DFT results

At the PBE+D3(BJ) level, Ta2NiS5 (space group Cmcm) shows a lowest zone-centre optic mode frequency (negative when imaginary) of 41.30 cm-1.

According to PBE, a two-dimensional structure of GaSbSe$_{2}$Te (isotropic in-plane strain of +4.5%) has a lowest zone-centre optic mode frequency (negative when imaginary) of -37.25 cm-1.

According to MACE-MPA-0 (machine-learned potential), Al$_{2}$GaInS$_{6}$ (space group P$\bar{3}$m1) has a lowest zone-centre optic mode frequency (negative when imaginary) of -59.45 cm-1.

According to r2SCAN+rVV10, PbSiN2 (space group P3m1) has a lowest zone-centre optic mode frequency (negative when imaginary) of 127.2 cm-1.

According to RPBE, PPbSY (space group P4/mmm) has a lowest zone-centre optic mode frequency (negative when imaginary) of 62.99 cm-1.

At the PBE level, CdPbTi$_{2}$ (space group Pmmm) shows a lowest zone-centre optic mode frequency (negative when imaginary) of 66.28 cm-1.

According to PET-OMat-S (machine-learned potential), N$_{2}$SiZn (space group P3m1) has a lowest zone-centre optic mode frequency (negative when imaginary) of 169.8 cm-1.

At the PBEsol level, Ga4P3As (space group Amm2) (+0.75% uniaxial strain along [100]) shows a lowest zone-centre optic mode frequency (negative when imaginary) of 66.19 cm-1.

According to optB88-vdW, Ga$_{2}$Sr (space group P6/mmm) (uniaxial strain ∥ [1$\bar{1}$00]: -1.5%) has a lowest zone-centre optic mode frequency (negative when imaginary) of 79.20 cm-1.

At the MACE-MPA-0 (machine-learned potential) level, ordered MgS$_{0.5}$Se$_{0.5}$ (space group P4/mmm) shows a lowest zone-centre optic mode frequency (negative when imaginary) of 88.53 cm-1.

At the PBE level, AsCuK$_{2}$ (space group Cmcm) (biaxial ε$_{∥}$ = -1.5%, (001) plane) shows a lowest zone-centre optic mode frequency (negative when imaginary) of 60.73 cm-1.

In the lab, H3InO3 (dzhalindite, Im-3) shows a refractive index of 1.716 (at 589 nm). According to PBEsol, H$_{3}$InO$_{3}$ (space group P6$_{3}$/m) has a lowest zone-centre optic mode frequency (negative when imaginary) of -40.15 cm-1, a mean electronic dielectric constant ε$_{∞}$ of 3.255, a directionally averaged long-wavelength refractive index of 1.804 and a Δn (n$_{e}$ − n$_{o}$) of 0.188.

At the MACE-MPA-0 (machine-learned potential) level, A-La$_{2}$O$_{3}$ (uniaxial strain ∥ [1$\bar{1}$00]: +0.75%) shows a lowest zone-centre optic mode frequency (negative when imaginary) of 90.44 cm-1.

At the GFN1-xTB (tight binding) level, 3C-SiC (space group F-43m) (-3% uniaxial strain along [110]) shows a lowest zone-centre optic mode frequency (negative when imaginary) of 689.2 cm-1.

According to PBEsol, ordered Ge$_{0.5}$Si$_{0.5}$O$_{2}$ (space group Cmmm) (biaxial ε$_{∥}$ = +1%, (001) plane) has a lowest zone-centre optic mode frequency (negative when imaginary) of 178.7 cm-1.

According to PET-OMat-S (machine-learned potential), high quartz (O$_{2}$Si) (biaxial ε$_{∥}$ = +1.5%, (0001) plane) has a lowest zone-centre optic mode frequency (negative when imaginary) of -69.52 cm-1.

According to PBE, ILiO$_{4}$ (space group I4$_{1}$/a) has a lowest zone-centre optic mode frequency (negative when imaginary) of 34.48 cm-1, a mean electronic dielectric constant ε$_{∞}$ of 2.955, a directionally averaged long-wavelength refractive index of 1.719 and a Δn (n$_{e}$ − n$_{o}$) of 0.010.

At the MACE-MPA-0 (machine-learned potential) level, cubic AsGa (uniaxial strain ∥ [111]: +2%) shows a lowest zone-centre optic mode frequency (negative when imaginary) of 240.8 cm-1.

According to MACE-MPA-0+D3(BJ) (machine-learned potential), MoSe$_{2}$Te$_{2}$W (space group P3m1) has a lowest zone-centre optic mode frequency (negative when imaginary) of 18.85 cm-1.

At the PBEsol level, θ-CuGa$_{2}$ shows a lowest zone-centre optic mode frequency (negative when imaginary) of 70.56 cm-1.

At the PET-MAD-S 1.6 (machine-learned potential) level, ClCuGaP (space group R3m) (uniaxial strain ∥ [0001]: +4.5%) shows a lowest zone-centre optic mode frequency (negative when imaginary) of 41.66 cm-1.

At the MACE-MPA-0+D3(BJ) (machine-learned potential) level, ordered AuCl$_{0.5}$I$_{0.5}$ (space group P4mm) shows a lowest zone-centre optic mode frequency (negative when imaginary) of -62.03 cm-1.

According to LDA, Ba$_{2}$CaO$_{6}$Te (space group I4/m) has a lowest zone-centre optic mode frequency (negative when imaginary) of 23.30 cm-1, a mean electronic dielectric constant ε$_{∞}$ of 4.014, a directionally averaged long-wavelength refractive index of 2.004 and a Δn (n$_{e}$ − n$_{o}$) of 0.007.

According to PET-OMat-S (machine-learned potential), Al$_{3}$As$_{2}$P (space group I$\bar{4}$m2) has a lowest zone-centre optic mode frequency (negative when imaginary) of 90.00 cm-1.

At the PBEsol level, AlGaNP (space group P3m1) (uniaxial strain ∥ [0001]: +2%) shows a lowest zone-centre optic mode frequency (negative when imaginary) of 120.8 cm-1.

According to SevenNet-0 (machine-learned potential), AgInIr$_{4}$O$_{8}$ (space group F$\bar{4}$3m) has a lowest zone-centre optic mode frequency (negative when imaginary) of 34.29 cm-1.

When unstrained SrTiO3 (Pm-3m) is measured, the electronic permittivity is 6.1 (from refractive index squared). When unstrained SrTiO3 (cubic, Pm-3m) is measured, the refractive index is 2.41 (mean index). At the PBE level, SrTiO3 (space group R3m) (+0.75% biaxial strain in the (11-20) plane) shows a lowest zone-centre optic mode frequency (negative when imaginary) of 106.1 cm-1, a mean electronic dielectric constant ε$_{∞}$ of 5.779 and a directionally averaged long-wavelength refractive index of 2.404.

According to SevenNet-0 (machine-learned potential), Al$_{4}$O$_{8}$Sn (space group C2/m) has a lowest zone-centre optic mode frequency (negative when imaginary) of 129.3 cm-1.

At the PET-MAD-S 1.6+D3(BJ) (machine-learned potential) level, Al4TeSe2S (space group P3m1) (on the lattice of Ga4TeSe2S) shows a lowest zone-centre optic mode frequency (negative when imaginary) of 26.34 cm-1.

According to PBEsol, ordered Ge$_{0.25}$Si$_{0.75}$ (space group P$\bar{4}$m2) has a lowest zone-centre optic mode frequency (negative when imaginary) of 114.2 cm-1.

According to PET-OMat-S (machine-learned potential), GaSbP2 (space group P-4m2) has a lowest zone-centre optic mode frequency (negative when imaginary) of 59.28 cm-1.

According to MACE-MPA-0 (machine-learned potential), AlB2-type HfB2 (space group P6/mmm) (+1.6% uniaxial strain along [0001], other dimensions held) has a lowest zone-centre optic mode frequency (negative when imaginary) of 351.6 cm-1.